WC predicts that monoclinic NbRb2F2Br4 (No. 12) has a volume of 29 Å³/atom.
r²SCAN gives cubic BiSr4Te3 (No. 221) a lattice constant a of 6.738 angstrom.
GGA-PBEsol predicts that rhombohedral LaBaTe2 (No. 166) (remark: without LO-TO splitting) has a highest phonon wavenumber at q = 0 (without LO–TO splitting) of 141 1/cm.
PET-MAD-S 1.6 (machine-learned potential) predicts that Cl substituting for N (site 2 of 2) in Al8C3N4 (R-3m) (1 in 12) has a substitution energy E_sub of 4.7 eV.